First-principles data

Crystal; Space group; Case; Functional; Work function φ [eV]
(001)-oriented Co2PtNi8 surface; C2/m; t_film = 10.7 Å; DFT-r2SCAN; 4.27